First-principles data

Q: What does DFT-r2SCAN give for orthorhombic Al₃Ga₄N₄As₃ (space group Imm2)?
A: The ΔH_f is -0.46 eV/atom.

Q: What does DFT-r2SCAN give for Sn5Ge4Si (space group Cm)?
A: The ΔH_f is 0.05 eV/atom.

Q: What does SevenNet-0 (machine-learned potential) give for orthorhombic V₂CuZn (space group Ama2)?
A: The ΔH_f is 0.08 eV/atom.

Task: estimate the vdW-DF3-opt1 result for orthorhombic MgIn₂ZrN₄ (space group Pmm2) (remark: doubtful: it includes the strain energy of another functional's geometry).
Answer: ΔH_f -0.70 eV/atom

Task: estimate the DFT-r2SCAN result for cubic RbVBr₆ (space group F4̄3m).
Answer: ΔH_f -1.21 eV/atom

Q: What does r2SCAN+D3(BJ) give for Hf2ZrSn2Se10 (space group P-3m1)?
A: The ΔH_f is -1.12 eV/atom.

Task: estimate the DFT-r2SCAN result for tetragonal Au₂PBi (space group I4̄2d).
Answer: ΔH_f 0.09 eV/atom

Task: estimate the DFT-PBEsol result for tetragonal La₂Y₄Li₅Ag (space group I4/mmm).
Answer: ΔH_f 0.07 eV/atom